As measured, NbC0.5 (alloy, orthorhombic) has a band gap of 0 eV (a metal, no gap).
Task: estimate the r²SCAN result for α-niobium hemicarbide (No. 62).
Answer: theoretical band gap 0.00 eV

Q: What does r²SCAN give for a neutral vacant Ca site (Va_{Ca}) in CaAuBi (No. 36) (supercell size: 24 atoms)?
A: The average outward breathing displacement of the defect's nearest neighbours is -0.028 Å and the greatest distance moved by any host atom is 0.401 Å.